Simulation summary

Task: estimate the r²SCAN result for CaIn in Cmmm.
Answer: formation energy per atom -0.58 eV atom⁻¹